[DFT (r2SCAN)] AlLiH₄ [P2/c]: net magnetic moment μ = 0.00 μB per atom
[DFT (r2SCAN)] IrAuO₄ [C2/m] (remark: the magnetic order is undecided): net magnetic moment μ = 0.06 μB per atom
[r2SCAN+rVV10] NiAgPS₄ [C2]: net magnetic moment μ = 0.00 μB per atom
[r2SCAN+rVV10] MoThHgSe₆ [P4̄]: net magnetic moment μ = 0.00 μB per atom